Simulation summary

amorphous InGaZnO4 quenched at 3 K/ps, O atom (neighbours Ga at 1.82 Å (which has 4 O), Zn at 2.04 Å (4 O), In at 2.15 Å (5 O); 4.0 Å from the defect) at an O vacancy (charge 0; the missing O was bonded to 2 In and 1 Zn; nearest metals Zn at 1.6 Å, In at 1.9 Å, In at 1.9 Å, Ga at 3.3 Å and Zn at 3.6 Å) / r2SCAN (remark: such values missed their lab check; a learned potential made the glass) / ¹⁷O quadrupole coupling constant (C_Q) 3.73 MHz / quadrupole asymmetry parameter η 0.60
amorphous indium gallium zinc oxide with an atomic ratio of In:Ga:Zn = 1:3:6, O atom (bonded to 1 In, 1 Ga and 2 Zn; 2.71 Å from the defect) at an O vacancy (charge +2; the missing O was bonded to 1 In and 2 Zn; nearest metals In at 2.1 Å, Zn at 2.3 Å, Zn at 3.0 Å, Ga at 3.3 Å and Zn at 3.4 Å) / LAK on r²SCAN geometries (remark: such values missed their lab check; a learned potential made the glass; the sign means little, as η is near 1) / ¹⁷O quadrupole coupling constant (C_Q) -2.15 MHz
a-In-Ga-O (cation ratio In:Ga = 1:2), O atom (bonded to 3 Ga at 1.85 to 1.93 Å), defect-free, melt-quenched sample 2 / r²SCAN with semicore states (remark: such values missed their lab check; a learned potential made the glass) / ¹⁷O quadrupole coupling constant (C_Q) 4.76 MHz
amorphous indium gallium zinc oxide with an atomic ratio of In:Ga:Zn = 1:1:2, O atom (bonded to 2 Ga and 1 Zn; 3.30 Å from the defect) at interstitial H (charge +1; as a hydroxyl; nearest metals In at 2.5 Å, Zn at 2.5 Å, Zn at 2.5 Å, Ga at 2.9 Å and In at 3.2 Å) / r2SCAN (remark: such values missed their lab check; a learned potential made the glass) / ¹⁷O quadrupole coupling constant (C_Q) 5.05 MHz / quadrupole asymmetry parameter η 0.07
amorphous indium gallium zinc oxide with an atomic ratio of In:Ga:Zn = 4:1:1, O atom (bonded to 4 In; 3.96 Å from the defect) at an O vacancy holding one H (charge -1; as H on metal; the missing O was bonded to 4 In; nearest metals Ga at 1.7 Å, In at 1.7 Å, In at 1.8 Å, In at 3.2 Å and Zn at 3.6 Å) / HSE06 on r²SCAN geometries (remark: such values missed their lab check; a learned potential made the glass; it may ionize in a larger cell; metals trap two of the electrons, and in HSE06 such forms are almost never as stable as charge +1) / ¹⁷O quadrupole coupling constant (C_Q) 1.88 MHz
amorphous In-Ga-Zn oxide (In:Ga:Zn = 5:1:6), O atom (bonded to 3 In and 1 Ga; 2.81 Å from the defect) at an O vacancy holding two H (charge 0; as two H on metals; the missing O was bonded to 1 In and 3 Zn; nearest metals Zn at 1.9 Å, Zn at 1.9 Å, In at 2.1 Å, Zn at 2.2 Å and In at 3.6 Å) / r2SCAN (remark: such values missed their lab check; a learned potential made the glass; the sign means little, as η is near 1) / ¹⁷O quadrupole coupling constant (C_Q) 3.03 MHz / quadrupole asymmetry parameter η 0.94
amorphous In-Ga-Zn oxide (In:Ga:Zn = 1:1:4), O atom (bonded to 3 In and 1 Zn; 2.80 Å from the defect) at interstitial H (charge +1; as a hydroxyl; nearest metals Ga at 2.5 Å, Zn at 2.5 Å, Zn at 2.6 Å, Zn at 2.7 Å and In at 2.8 Å) / LAK on r²SCAN geometries (remark: such values missed their lab check; a learned potential made the glass) / ¹⁷O quadrupole coupling constant (C_Q) -2.33 MHz
a-In-Zn-O (cation ratio In:Zn = 1:5), O atom (bonded to 4 Zn; 2.79 Å from the defect) at interstitial H (charge -1; as H on metal; nearest metals Zn at 1.7 Å, Zn at 1.9 Å, Zn at 2.3 Å, Zn at 2.6 Å and Zn at 3.1 Å) / HSE06 on r²SCAN geometries (remark: such values missed their lab check; a learned potential made the glass; usually not the lowest form at this charge) / ¹⁷O quadrupole coupling constant (C_Q) 2.81 MHz
a-In-Ga-O (cation ratio In:Ga = 3:1), O atom (bonded to 3 In and 1 Ga at 1.87 to 2.24 Å), defect-free, melt-quenched sample 2 / LAK on r²SCAN geometries (remark: such values missed their lab check; a learned potential made the glass) / ¹⁷O quadrupole coupling constant (C_Q) -2.41 MHz
amorphous In-Ga-Zn oxide (In:Ga:Zn = 2:1:2), O atom (of a hydroxyl; neighbours Zn at 2.09 Å (which has 4 O), In at 2.19 Å (6 O), In at 2.20 Å (6 O); H at 0.998 Å; 1.0 Å from the defect) at interstitial H (charge +1; as a hydroxyl; nearest metals In at 2.6 Å, Zn at 2.7 Å, In at 2.7 Å, In at 2.7 Å and In at 2.8 Å) / HSE06 on r²SCAN geometries (remark: such values missed their lab check; a learned potential made the glass; the sign means little, as η is near 1) / ¹⁷O quadrupole coupling constant (C_Q) -4.51 MHz / quadrupole asymmetry parameter η 0.91
amorphous In-Ga-Zn oxide (In:Ga:Zn = 3:1:2), O atom (neighbours Ga at 1.90 Å (which has 4 O), Zn at 1.96 Å (3 O), Zn at 2.08 Å (4 O), In at 2.26 Å (5 O); 2.98 Å from the defect) at an O vacancy (charge +2; the missing O was bonded to 1 In and 2 Zn; nearest metals Zn at 2.2 Å, In at 2.6 Å, Zn at 2.9 Å, Zn at 3.2 Å and In at 3.2 Å) / r2SCAN (remark: such values missed their lab check; a learned potential made the glass) / ¹⁷O quadrupole coupling constant (C_Q) 2.51 MHz / quadrupole asymmetry parameter η 0.58
amorphous In-Ga-Zn oxide (In:Ga:Zn = 2:1:1), O atom (bonded to 1 In, 1 Ga and 2 Zn at 1.91 to 2.16 Å), defect-free, quenched sample 3 / r²SCAN with semicore states (remark: such values missed their lab check; a learned potential made the glass) / ¹⁷O quadrupole coupling constant (C_Q) -3.04 MHz